a-Si3N4 with 4.3 NH2/nm² and 4.3 NH/nm², reaction [C2H3O2]* + WF6 → F* + [C2H3O2]WF5 at a full inhibitor layer of acetic acid (bound by AcOH + NH2* → C2H3O2* + NH3; 4.3 per nm²), less one molecule per cell,, 1.16 nm² supercell, gas pressure 10 Pa; transition-state theory on rev-vdW-DF2//r2SCAN+rVV10 (remark: not checked against measurements; a higher saddle may lie on the way; an unconfirmed saddle; its edge-sharing tetrahedra may be unusually reactive; one patch of a glass that a learned potential made; the slab has a lower form; with estimated vibrations); decadic logarithm of the rate coefficient in s⁻¹ for reaction out of the adsorbed state at 400 °C 1.3
clean ruthenium (0001) surface, reaction [C3H8N]* + Hf(NMe2)4 → NMe2* + [C3H8N]Hf(NMe2)3* (Hf(NMe2)4 = tetrakis(dimethylamido)hafnium) at a full inhibitor layer of trimethylamine (bound by NMe3 → C3H8N* + ½ H2; 3.2 per nm²), 1.57 nm² supercell, gas pressure 10 Pa; transition-state theory on optB88-vdW//r2SCAN+rVV10 (remark: not checked against measurements; from a constrained structure, not a true saddle; the true top may be higher; with estimated vibrations); decadic logarithm of the rate coefficient in s⁻¹ for reaction out of the adsorbed state at 250 °C -2.9
amorphous HfO2 with 6.7 OH per nm², reaction O-H* + Hf(MeCp)2Me2 → O-Hf(MeCp)Me2* + MeCpH (Hf(MeCp)2Me2 = dimethylbis(methylcyclopentadienyl)hafnium) at a full inhibitor layer of (dimethylamino)trimethylsilane (bound by SiMe3(NMe2) + H* → SiC3H9* + C2H7N; 2.5 per nm²), less one molecule per cell,, 1.19 nm² cell, gas at 10 Pa; transition-state theory on rev-vdW-DF2//r2SCAN+rVV10 (remark: not checked against measurements; one patch of a glass that a learned potential made; with estimated vibrations); decadic logarithm of the rate coefficient in s⁻¹ for reaction out of the adsorbed state at 250 °C -13.5
amorphous SiO2 film surface with an areal OH density of 4.1/nm², reaction Ru(tmm)(CO)3 → Ru(tmm)(CO)2* + CO (Ru(tmm)(CO)3 = tricarbonyl(trimethylenemethane)ruthenium) at a full inhibitor layer of butylphosphonic acid (bound by BuPO3H2 + OH* → PC4H10O3* + H2O; 3.4 per nm²), 1.45 nm² supercell, gas pressure 10 Pa; transition-state theory on ωB97M-V//r2SCAN+rVV10 (remark: not checked against measurements; from a constrained structure, not a true saddle; one patch of a glass that a learned potential made; the slab has a lower form; with estimated vibrations); decadic logarithm of the rate coefficient in s⁻¹ for reaction out of the adsorbed state at 250 °C -19.7
amorphous Al2O3 with 7.2 OH per nm², reaction O-H* + Mo(NtBu)2(NMe2)2 → O-Mo(NtBu)(NHtBu)(NMe2)2* (Mo(NtBu)2(NMe2)2 = bis(tert-butylimido)bis(dimethylamido)molybdenum), 2.22 nm² cell, gas at 10 Pa; transition-state theory on ωB97M-V//r2SCAN+rVV10 (remark: r2SCAN+rVV10 missed its lab check on sticking probabilities; a lower path may exist; a proton moves first, over the path's highest saddle; includes a surface proton's move; one patch of a glass that a learned potential made; the slab has a lower form); decadic logarithm of the rate coefficient in s⁻¹ for reaction out of the adsorbed state at 250 °C 12.7
clean tungsten (110) surface, reaction Mo(NtBu)2(NMe2)2 → Mo(NtBu)(NMe2)2* + NtBu* (Mo(NtBu)2(NMe2)2 = bis(tert-butylimido)bis(dimethylamido)molybdenum) at a full inhibitor layer of butylphosphonic acid (bound by BuPO3H2 → PC4H10O3* + ½ H2; 5.4 per nm²), less one molecule per cell,, 1.48 nm² supercell, gas pressure 10 Pa; transition-state theory on rev-vdW-DF2//r2SCAN+rVV10 (remark: not checked against measurements; a surface atom is drawn up, over an unknown barrier; from a constrained structure, not a true saddle; the reference layer relaxed to a lower form; the top may be a constrained point on the way into the layer; with estimated vibrations); decadic logarithm of the rate coefficient in s⁻¹ for reaction out of the adsorbed state at 250 °C -79.7
amorphous TiO2 film surface with an areal OH density of 4.1/nm², reaction Ti(NMe2)4 → Ti(NMe2)3* + NMe2* (Ti(NMe2)4 = tetrakis(dimethylamido)titanium), 1.46 nm² supercell, gas pressure 10 Pa; transition-state theory on rev-vdW-DF2//r2SCAN+rVV10 (remark: this method missed its lab check on sticking probabilities; a higher saddle may lie on the way; one patch of a glass that a learned potential made; with estimated vibrations); decadic logarithm of the rate coefficient in s⁻¹ for reaction out of the adsorbed state at 250 °C 11.4
amorphous Ta2O5 film surface with an areal OH density of 4.7/nm², reaction O-H* + HfCp(OMe)3 → O-Hf(OMe)3* + CpH (HfCp(OMe)3 = (cyclopentadienyl)trimethoxohafnium), 1.27 nm² supercell, gas pressure 10 Pa; transition-state theory on ωB97M-V//r2SCAN+rVV10 (remark: r2SCAN+rVV10 missed its lab check on sticking probabilities; includes a rearrangement of the surface; one patch of a glass that a learned potential made; the slab has a lower form; with estimated vibrations); decadic logarithm of the rate coefficient in s⁻¹ for reaction out of the adsorbed state at 250 °C 1.7